DFT (PBE) predicts that a sheet of Sb4S3Te3 has an ionization energy of 5.28 eV.
DFT-LDA gives the (11-20) surface plane of SnGe3 (tin germanide) in R3m (d_slab = 8.3 Å, hydrogen termination) an ionization energy of 4.50 eV.
DFT (PBEsol) predicts that In2AlP2As (11-20) in P3m1 (8.3-Å-thick slab) has an ionization energy of 5.34 eV.
HSE06@PBE predicts that a (110) film of AlN (about 11 Å thick, with In for the outermost Al) has an ionization energy of 5.35 eV.